Computed values

Q: What does harmonic transition-state theory on RPBE//rev-vdW-DF2 give for the reaction SiCl2I* → SiClI* + Cl* on Si-terminated TiSi(210) (axes b < c < a)?
A: The log10 kf(200 °C) in s⁻¹ is 11.4, the log10 kf(300 °C) in s⁻¹ is 11.7, the log10 kf(400 °C) in s⁻¹ is 11.9 and the log10 of the reverse reaction rate per site in s⁻¹ at unit coverages and 300 °C is 10.4.

Q: What does LDA give for wurtzite GaN with Sc on 25% of the cation sites ((0001) film at -1% biaxial strain, one quasi-random Ga36Sc12N48 cell) (remark: the same calculation in r2SCAN+rVV10 missed its lab check)?
A: The εxx^∞ (x ⊥ c) is 6.00 and the electronic dielectric constant along [0001] is 6.21.

Task: estimate the r2SCAN ΔSCF on r2SCAN+rVV10 geometries result for a C atom (bonded to 3 H and O) of intact adsorbed MeOH on hydroxyl-covered monoclinic HfO2(-111) with OH densities of 2.3 nm⁻² (terminal) and 2.3 nm⁻² (bridging) (coverage 0.76 per nm²) (remark: its lab check passed, but had no case like this).
Answer: C 1s core ionization energy (relative to the vacuum level of the surface with no adsorbate, calibrated using one experimental peak) 291.58 eV

Q: What does PBE0-D3(BJ) give for the gas-phase reaction Ir(dmamp)3 → Ir(dmamp)2 + dmamp (dmamp: 1-dimethylamino-2-methyl-2-propoxo) (remark: not checked against measurements; the functionals disagree widely)?
A: The bond strength as the dissociation enthalpy at T = 298 K is 182.6 kJ/mol and the ΔS of reaction at T = 298 K and p = 1 bar is 264 J/(mol K).

Task: estimate the harmonic transition-state theory on RPBE//rev-vdW-DF2 result for the reaction Al(N(CH3)2)3* + Ti(N(CH3)2)2Cl2* → Al(N(CH3)2)3Cl* + Ti(N(CH3)2)2Cl* on Al-terminated γ-TiAl(110).
Answer: log10 of the forward rate constant in s⁻¹ at 200 °C, per site at unit coverages -4.6, log10 of the forward rate constant in s⁻¹ at 300 °C, per site at unit coverages -1.5, log10 of the forward rate constant in s⁻¹ at 400 °C, per site at unit coverages 0.7 and log10 of the reverse reaction rate per site in s⁻¹ at unit coverages and 300 °C -1.5

Q: What does PBEsol give for rutile TiO2 with 1 Er for Ti and 1 Ta for Ti in 8 formula units (lowest arrangement found, stress-free, space group Cm, the ideal rutile cell's axes a ≤ b) (remark: not checked against measurements; the cell is polar, so this may be a frozen ferroelectric's response; undoped rutile TiO2 comes out much too soft; includes local shifts around the defects)?
A: The ionic polarization P_ion (nominal charges) is 4.5 μC/cm2.

Task: estimate the r2SCAN result for an O atom (of a hydroxyl; neighbours In at 2.24 Å (which has 5 O), In at 2.31 Å (6 O), In at 2.44 Å (5 O); H at 0.972 Å; 0.97 Å from the defect) at interstitial H (charge -1; as a hydroxyl; nearest metals In at 2.6 Å, In at 2.7 Å, In at 2.7 Å, In at 3.2 Å and In at 3.2 Å) in amorphous In2O3 (remark: not checked against measurements; a learned potential made the glass; it may ionize in a larger cell; metals trap two of the electrons, and in HSE06 such forms are almost never as stable as charge +1; includes a lasting rearrangement of the glass; without the cell's charged background, about 0.2 eV higher per unit of positive charge; with the core hole its sign may differ).
Answer: O 1s binding energy shift in the initial-state approximation, relative to the O mean in the pristine film 0.98 eV and initial-state O 1s core-level binding energy shift relative to the same atom in the defect-free structure 1.01 eV

Q: What does r2SCAN give for substitutional Ta in diamond cubic elemental silicon in Fd-3m, no. 227 (charge +1) (remark: such values missed their lab check; one k-point can split like atoms by about 0.3 eV; the frozen core may make Si's shifts 10 to 20% too large)?
A: The initial-state contribution to the Si 2p XPS binding-energy shift from the pristine crystal, averaged over 3 atoms 2.5 Å from the defect centre is 0.02 eV, the Si 2p binding energy shift relative to defect-free bulk in the initial-state approximation (single atom 2.7 Å from the defect centre) is 0.35 eV, the initial-state contribution to the Si 2p XPS binding-energy shift from the pristine crystal, averaged over 3 atoms 3.2 Å from the defect centre is 0.53 eV, the initial-state contribution to the Si 2p XPS binding-energy shift from the pristine crystal, averaged over 3 atoms 3.8 Å from the defect centre is 0.38 eV, the initial-state contribution to the Si 2p XPS binding-energy shift from the pristine crystal, averaged over 5 atoms 4.1 Å from the defect centre is 0.28 eV and the initial-state contribution to the Si 2p XPS binding-energy shift from the pristine crystal, averaged over 3 atoms 5.4 Å from the defect centre is 0.41 eV.

Q: What does LAK + Boltzmann transport with a constant mean free path give for Ga2 La1 Ni1 in Cmmm, no. 65 (r2SCAN structure, axes a < c < b) (remark: not checked against measurements)?
A: The orbital magnetoresistance with the field perpendicular to the current (three-axis average, field × mean free path = 100 T nm) is 2.3 %, the orbital magnetoresistance with the field perpendicular to the current (three-axis average, field × mean free path = 1000 T nm) is 54 %, the orbital Δρ/ρ (B ∥ I, three-axis average, Bℓ = 100 T nm) is 1.3 % and the orbital Δρ/ρ (B ∥ I, three-axis average, Bℓ = 1000 T nm) is 26 %.

Task: estimate the RPBE result for the (311) twin boundary in C54 TiSi2 (with a the shortest axis and c the longest) (remark: not checked against measurements).
Answer: work of separation 2.32 J/m^2

Task: estimate the detailed balance with unit sticking on RPBE//rev-vdW-DF2 result for WOI4 adsorbed on Si-terminated tetragonal WSi2(112) (remark: the same calculation in rev-vdW-DF2 missed its lab check on binding energies; the surface itself rearranges; some starts fell apart, so it may be short-lived).
Answer: base-10 logarithm of the desorption rate constant in s⁻¹ at 200 °C -0.9, base-10 logarithm of the desorption rate constant in s⁻¹ at 300 °C 2.4 and base-10 logarithm of the desorption rate constant in s⁻¹ at 400 °C 4.7

Q: What does PBEsol ΔSCF on r2SCAN+rVV10 geometries give for a surface Zr atom (bonded to 6 O, and to O of the adsorbate; 1.1 Å below the adsorbate-free surface's top heavy atom) beside the adsorbed product of the step O-H* + MoO2Cl2 → O-MoO2Cl* + HCl on hydroxylated monoclinic ZrO2(001), with 7.5 bridging OH per nm² (coverage 0.93 per nm²) (remark: its lab check passed, but had no case like this; the product may have lower forms; less sure for a transition metal in a compound)?
A: The zirconium 3d5/2 core-electron binding energy shift (ΔCEBE) from the same level in the substrate is -0.11 eV.

Task: estimate the r2SCAN+rVV10//rev-vdW-DF2 result for MoH2Cp2 adsorbed on Mo(110) precovered with 11.4 H per nm² (1.75 nm² cell) (remark: the same calculation in rev-vdW-DF2 missed its lab check on clean surfaces; an adsorbed state may be short-lived).
Answer: adsorption energy E_ads (negative = bound) -3.77 eV

Task: estimate the r2SCAN+SOC + Boltzmann transport with a constant mean free path result for P7 Pd9 Zr5 in Amm2, no. 38 (r2SCAN structure, axes a < c < b) (remark: not checked against measurements).
Answer: orbital magnetoresistance with the field perpendicular to the current (three-axis average, field × mean free path = 100 T nm) 2.9 %, orbital magnetoresistance with the field perpendicular to the current (three-axis average, field × mean free path = 1000 T nm) 67 %, orbital Δρ/ρ (B ∥ I, three-axis average, Bℓ = 100 T nm) 1.3 % and orbital Δρ/ρ (B ∥ I, three-axis average, Bℓ = 1000 T nm) 22 %

Task: estimate the r2SCAN+rVV10 result for the etch step *PtCl2 + *Cl → PtCl3(g) (the Pt is an adatom, and takes Cl from the terrace) on Pt(111) with 0.9 Cl per nm² on its terrace (1.07 nm² cell) (remark: its electronic state is in doubt).
Answer: ZPE(TS) − ZPE(IS) -0.01 eV

Q: What does HSE06 + Boltzmann transport with a constant mean free path give for Lu7Te in Cmcm (r2SCAN structure, axes a < b < c) (remark: the same calculation in r2SCAN missed its lab check; a lower, magnetic state may exist; so anisotropic that a polycrystal's value can lie far from the mean)?
A: The ordinary low-field Hall coefficient RH for B ∥ a at 295 K (negative for electrons) is -2.37 ×10⁻¹⁰ m³/C, the initial slope dρ_H/dB of the ordinary Hall resistivity for B ∥ b at 295 K (negative if electron-like) is -1.63 ×10⁻¹⁰ m³/C, the 295 K low-field ordinary Hall coefficient (B along c, electrons negative, holes positive) is -4.92 ×10⁻¹⁰ m³/C and the ordinary RH at 295 K (low-field limit, directional average, negative if electron-like) is -2.97 ×10⁻¹⁰ m³/C.

Task: estimate the PBE0-D3(BJ)//ωB97X-D3(BJ) result for the loss of NH2 from NbO(NH2)2 to give NbO(NH2) in the gas phase (remark: not checked against measurements).
Answer: bond cleavage energy at 0 K 4.42 eV

Q: What does r2SCAN give for F trapped at a vacancy of Si in RuSi in Pm-3m (F next to 8 Ru and 6 Si)?
A: The minimum F-Ru distance is 2.62 Å, the minimum F-Si distance is 2.87 Å and the off-center displacement of F from the vacancy at the nearest ideal Si site is 0.00 Å.

Task: estimate the PBEsol ΔSCF on r2SCAN+rVV10 geometries result for a surface W atom (bonded to 10 W, and to C of the adsorbate; level with the adsorbate-free surface's top heavy atom) beside intact adsorbed HCOOH on bare W(110) (coverage 0.88 per nm²) (remark: its lab check passed, but had no case like this).
Answer: W 4f7/2 BE (vs. EF, one-point calibration to experiment) 31.09 eV and tungsten 4f7/2 core-electron binding energy shift (ΔCEBE) from the same level in the substrate -0.30 eV

Q: What does BEEF-vdW on rev-vdW-DF2 geometries give for an ordered monolayer of the alkyne C12H5F17 (R-C≡CH → RCC* + ½ H2, R = 1H,1H,2H,2H-perfluorodecyl) on adsorbate-free Cu(111) surface (3.64 molecules per nm², 2 per cell) (remark: this kind of calculation missed its lab check; such changes were mostly too negative)?
A: The work function change upon coating is 0.03 eV.

Task: estimate the r2SCAN+rVV10 result for the reaction Si-O + NH3 → Si-NH2 + H-O of one molecule with one Si-O bond in amorphous Si2N2O (at one 1.64 Å bond picked as typical, with the attacked Si bonded to 1 O and 3 N, and the leaving O to 2 Si at an angle of 114° to the bond, with the molecule beside it, before it reacts) (remark: a learned potential made the glass; other bonds change too).
Answer: Bader charge on the attacked Si atom 3.14 e, q_Bader(leaving O) -1.63 e, net Bader charge on the reacting molecule's N -1.37 e and QTAIM charge of the transferred H atom 0.46 e

Q: What does ωB97M-V/C-PCM//B3LYP-D4 give for the aqueous cleavage of the Ti-N bond of Ti(NH2)3-NHTi(NH2)3 (a cluster model of a nitrogen-rich nitride of Ti) by water (3 further explicit waters, in pure water, hydrolysis) (remark: this method missed its lab check; the metal has fewer neighbors than in many solids, so may react far more easily than its film; the metal may hold too few waters; ωB97M-V's barriers on metals are below measured ones; forms with a further bridge, which can be much lower, were left out)?
A: The ΔG‡ at 25 °C (maximum rise in G from the reactants or any prior minimum) is 35.4 kJ/mol and the log10 of the Eyring rate constant per bond (s⁻¹) in pure water at 25 °C is 6.6.

Q: What does optB88-vdW//rev-vdW-DF2 give for an adlayer of MeCp on Si-terminated HfSi(210) (axes b < c < a) (1.07 nm² cell) (remark: not checked against measurements)?
A: The mean formation energy per adsorbate at 0.9 per nm², against CH4(g) and H2(g) is 4.77 eV, the mean formation energy per adsorbate at 1.9 per nm², against CH4(g) and H2(g) is 4.78 eV, the mean formation energy per adsorbate at 2.8 per nm², against CH4(g) and H2(g) is 5.04 eV and the mean formation energy per adsorbate at 3.7 per nm², against CH4(g) and H2(g) is 5.41 eV.

Task: estimate the vdW-DF2 result for MoF6 adsorbed at the bare (110) facet of RuO2 (coverage 0.85 per nm², reacted: split into MoOF4 (with O from the surface, on Ru) and 2 × F (on Ru), 2 Mo-F bonds opened) (remark: the same calculation in r2SCAN+rVV10 missed its lab check; other products may be lower).
Answer: reactive adsorption energy from the gas (negative if exothermic) -2.17 eV

Task: estimate the r2SCAN result for wurtzite AlN with Be on 12.5% of the cation sites and Hf on 12.5% of the cation sites (stress-free, one quasi-random Al36Be6Hf6N48 cell) (remark: the same calculation in r2SCAN+rVV10 missed its lab check).
Answer: εxx^∞ (x ⊥ c) 4.69 and electronic dielectric constant along [0001] 4.94

Task: estimate the r2SCAN+rVV10 result for the reaction Si-O + H2O → Si-OH + H-O of one molecule with one Si-O bond in borophosphosilicate glass with three B and two P to 14 Si (modelled as Si28B6P4O75) (at one 1.66 Å bond picked for a low transition state, with the attacked Si bonded to 4 O, and the leaving O to 1 P and 1 Si at an angle of 123° to the bond) (remark: this method missed its lab check on reaction energies; the glass is a bond-switching model; other bonds change too; the molecule splits at another bond first).
Answer: energy of reaction from the separated gas molecule and glass, negative when energetically favored -0.44 eV

Q: What does r2SCAN give for the 12 non-hydroxyl O atoms (those within 4 Å of the defect) at interstitial H (charge +1; as a hydroxyl; nearest metals Ga at 2.4 Å, In at 2.7 Å, Ga at 2.8 Å, Zn at 2.9 Å and Ga at 2.9 Å) in amorphous InGaZnO4 of low density (5.53 g/cm³) (remark: not checked against measurements; a learned potential made the glass; without the cell's charged background, about 0.2 eV higher per unit of positive charge)?
A: The average defect-induced change in the initial-state O 1s binding energy of the same atoms is 0.10 eV.

Task: estimate the r2SCAN+rVV10 result for the reaction CH3* + H* → CH4(g) (recombinative desorption) at two neighbouring top atoms (Ga-CH3 and Ga-H) on (0001) surface of GaN with hydrogen coverage outside the reaction site and a single scandium atom in the nearest like top-layer position not bonded to that site (H on three top atoms in four, 1.05 nm² cell) (remark: the surface rearranged as it relaxed).
Answer: E_ZPE(TS) − E_ZPE(initial state) -0.07 eV and zero-point energy correction to the reaction energy to the separated products 0.03 eV

Task: estimate the r2SCAN+rVV10//rev-vdW-DF2 result for atomic H adsorbed on Al-terminated RuAl(100) precovered with 1.9 tmm per nm² (1.07 nm² cell, tmm: trimethylenemethane) (remark: the same calculation in rev-vdW-DF2 missed its lab check on clean surfaces).
Answer: E_f [reference species: H2(g)] -0.11 eV and shift in adsorption energy vs. the clean surface (positive if weaker) -0.01 eV

Q: What does HSE06-D3(BJ)//r2SCAN+rVV10 give for the reaction H* + H* → H2(g) (recombinative desorption) at neighbouring atoms of two dimers in one row (Si-H and Si-H) on H-terminated Si(001)-(2×1) with one C atom in the nearest equivalent surface site not bonded to the reaction site (2.36 nm² cell) (remark: r2SCAN+rVV10 missed its lab check on barriers)?
A: The forward activation energy is 2.33 eV, the reverse activation barrier measured from the adsorbed final state is 0.11 eV and the energetic span δE, max(Ej − Ei) with state j after state i, desorption included is 2.33 eV.

Q: What does r2SCAN+rVV10 give for a surface O atom (bonded to H and Si; donating an H bond to O; 2.5 Å below the adsorbate-free surface's top heavy atom) beside reacted acetic acid (split into C2H3O2 (on Si) and H (on O)) on dried amorphous SiO2 surface with strained, exposed Si and a free OH density of 1.4 nm⁻² (coverage 0.69 per nm²) (remark: one small patch, and a learned potential made the glass; the surface is metastable, as it has a lower form; other products may be lower)?
A: The O–H bond length is 0.97 Å, the O–Si bond length is 1.61 Å and the length of the hydrogen bond donated to oxygen, measured between H and the acceptor is 1.73 Å.

Task: estimate the r2SCAN result for h-BN-like GaN with 4.17% Lu substitution on the cation sublattice, layers constrained to be planar (stress-free, one quasi-random Ga46Lu2N48 cell) (remark: not checked against measurements).
Answer: energy relative to the wurtzite phase 460.6 meV per formula unit